Simulation summary

Ruddlesden-Popper Sr3Fe2O6 by r2SCAN+SOC => local orbital moment on Fe for spin quantisation along the c axis 0.017 Bohr magnetons, orbital moment μL of Fe with magnetisation parallel to [1 −1 0] 0.018 Bohr magnetons
MnSn2O6 (P4_2/mnm) by r2SCAN+SOC => local orbital moment on Mn for spin quantisation along the c axis -0.015 Bohr magnetons, orbital magnetic moment of manganese with spins along the a axis -0.018 Bohr magnetons
MnPdCu2 (Pmmn) by r2SCAN+SOC => orbital moment μL of Mn for b-axis magnetisation 0.013 Bohr magnetons, orbital moment μL of Pd for b-axis magnetisation 0.014 Bohr magnetons, orbital magnetic moment of manganese with spins along the a axis 0.011 Bohr magnetons, orbital magnetic moment of palladium with spins along the a axis 0.014 Bohr magnetons
NiRh4Ir4 (I4/mmm) by r2SCAN+SOC => local orbital moment on Ni for spin quantisation along the c axis 0.018 Bohr magnetons, local orbital moment on Ir for spin quantisation along the c axis 0.012 Bohr magnetons, orbital magnetic moment of nickel with spins along the a axis 0.000 Bohr magnetons, orbital magnetic moment of rhodium with spins along the a axis 0.009 Bohr magnetons, orbital magnetic moment of iridium with spins along the a axis 0.010 Bohr magnetons
Ba2Mn2S5 (C2/m) by r2SCAN+SOC => orbital moment μL of Mn for b-axis magnetisation 0.004 Bohr magnetons, orbital moment μL of Mn with magnetisation parallel to [2 0 −1] 0.000 Bohr magnetons
Fe5Rh2Pt5 (C2/m) by r2SCAN+SOC => Rh orbital moment for magnetization along [0.98 0 1] 0.036 Bohr magnetons, orbital moment μL of Rh with magnetisation parallel to [1 0 −3] 0.035 Bohr magnetons
La2FeC4 (Ibam) by r2SCAN+SOC => orbital moment μL of Fe for b-axis magnetisation 0.059 Bohr magnetons, local orbital moment on Fe for spin quantisation along the c axis 0.047 Bohr magnetons
FeRh4Ir4 (I4/mmm) by r2SCAN+SOC => local orbital moment on Ir for spin quantisation along the c axis 0.054 Bohr magnetons, orbital moment μL of Fe with magnetisation parallel to [110] 0.101 Bohr magnetons, orbital moment μL of Rh with magnetisation parallel to [110] -0.001 Bohr magnetons, orbital moment μL of Ir with magnetisation parallel to [110] 0.053 Bohr magnetons
CsMnGe2Br8 (P-1) by r2SCAN+SOC => Mn orbital moment for magnetization along [−0.72 1 −0.51] 0.041 Bohr magnetons, Mn orbital moment for magnetization along [1 −0.13 −0.32] 0.027 Bohr magnetons
BaFeRuAs2 (I-4m2) by r2SCAN+SOC => orbital moment μL of Fe with magnetisation parallel to [1 −1 0] 0.074 Bohr magnetons, orbital moment μL of Fe with magnetisation parallel to [110] 0.074 Bohr magnetons
MoCoPt6 (C2/m) by r2SCAN+SOC => Mo orbital moment for magnetization along [−0.77 0 1] -0.018 Bohr magnetons, Co orbital moment for magnetization along [−0.77 0 1] 0.070 Bohr magnetons, orbital moment μL of Mo for b-axis magnetisation -0.016 Bohr magnetons, orbital moment μL of Co for b-axis magnetisation 0.049 Bohr magnetons
V2CrGa (P42/mmc) by r2SCAN+SOC => V orbital moment for magnetization along [1 −1 −0.05] -0.018 Bohr magnetons, Cr orbital moment for magnetization along [1 −1 −0.05] -0.013 Bohr magnetons, orbital moment μL of Cr with magnetisation parallel to [110] -0.012 Bohr magnetons
CoRuS4 (P2_1/c) by r2SCAN+SOC => orbital moment μL of Co with magnetisation parallel to [301] 0.040 Bohr magnetons, orbital moment μL of Ru with magnetisation parallel to [301] 0.003 Bohr magnetons, orbital moment μL of Co for b-axis magnetisation 0.037 Bohr magnetons, orbital moment μL of Ru for b-axis magnetisation 0.008 Bohr magnetons
BaFeZnGa2 (P4/mmm) by r2SCAN+SOC => local orbital moment on Fe for spin quantisation along the c axis 0.046 Bohr magnetons, orbital magnetic moment of iron with spins along the a axis 0.047 Bohr magnetons
MnFe2B4 (Immm) by r2SCAN+SOC => orbital moment μL of Mn for b-axis magnetisation 0.009 Bohr magnetons, orbital moment μL of Fe for b-axis magnetisation 0.040 Bohr magnetons, Mn orbital moment for magnetization along [0.89 0 1] 0.002 Bohr magnetons, Fe orbital moment for magnetization along [0.89 0 1] 0.031 Bohr magnetons
Sc2CoPt (P4/mmm) by r2SCAN+SOC => orbital magnetic moment of scandium with spins along the a axis -0.009 Bohr magnetons
V12MnAl3 (Pmmm) by r2SCAN+SOC => orbital magnetic moment of manganese with spins along the a axis 0.005 Bohr magnetons, local orbital moment on Mn for spin quantisation along the c axis 0.004 Bohr magnetons
CoPt9Ga2 (P4/mmm) by r2SCAN+SOC => local orbital moment on Co for spin quantisation along the c axis 0.050 Bohr magnetons, orbital magnetic moment of cobalt with spins along the a axis 0.047 Bohr magnetons
K2Mn(PO4)2 (P-3) by r2SCAN+SOC => local orbital moment on Mn for spin quantisation along the c axis -0.017 Bohr magnetons, orbital magnetic moment of manganese with spins along the a axis -0.016 Bohr magnetons
Fe2RhAl4 (P2/m) by r2SCAN+SOC => Fe orbital moment for magnetization along [−0.72 0 1] 0.052 Bohr magnetons, orbital moment μL of Fe for b-axis magnetisation 0.052 Bohr magnetons
MnRhPt2 (P4/mmm) by r2SCAN+SOC => local orbital moment on Mn for spin quantisation along the c axis 0.027 Bohr magnetons, orbital magnetic moment of manganese with spins along the a axis 0.034 Bohr magnetons
CrFeRuAl (Imm2) by r2SCAN+SOC => local orbital moment on Ru for spin quantisation along the c axis -0.002 Bohr magnetons, local orbital moment on Al for spin quantisation along the c axis -0.001 Bohr magnetons
HfNbFe2 (P4/mmm) by r2SCAN+SOC => orbital magnetic moment of iron with spins along the a axis 0.024 Bohr magnetons, orbital moment μL of Fe for b-axis magnetisation 0.026 Bohr magnetons
C10H8ClMnN3O2 (P-1) by r2SCAN+SOC => Mn orbital moment for magnetization along [0.67 −0.31 1] 0.003 Bohr magnetons, Mn orbital moment for magnetization along [1 0.16 −0.35] 0.002 Bohr magnetons